Computed values

Compound; Symmetry; Theory; Average volume per atom [Å^3/atom]
PtAlO4; Cmmm, #65; SevenNet-l3i5 (machine-learned potential); 10.3